Computed values

| Compound | Symmetry | Theory | Volume [A^3/atom] |
|---|---|---|---|
| Pb₂InNbO₆ | P4/mmm | PBEsol | 14 |